Computed values

3C-SiC (F-43m, No. 216), tantalum at an interstitial site, in the lowest-energy configuration along its migration path / HSE06 hybrid DFT (remark: not checked against measurements) / lowest diagonal component of the elastic dipole tensor in its principal axes, for charge state +4 and a Fermi level at the valence band edge (positive if it swells the crystal) 24.1 eV / intermediate principal component of the defect elastic dipole in charge state +4, Fermi energy at the valence-band maximum, positive for a defect that expands the host 24.2 eV / largest principal elastic dipole component, q = +4, Fermi level referenced to and set at the VBM (positive sign for lattice dilation) 25.2 eV
polar orthorhombic HfO2 (Pca21, No. 29), titanium dopant on a hafnium site adjacent to a silicon dopant on a hafnium site, most stable geometry for each charge state / r2SCAN meta-GGA (remark: the spin is unsure; not checked against measurements) / lowest diagonal component of the elastic dipole tensor in its principal axes, for charge state -2 and a Fermi level at the valence band edge (positive if it swells the crystal) 1.0 eV / intermediate principal component of the defect elastic dipole in charge state -2, Fermi energy at the valence-band maximum, positive for a defect that expands the host 5.3 eV / largest principal elastic dipole component, q = -2, Fermi level referenced to and set at the VBM (positive sign for lattice dilation) 9.0 eV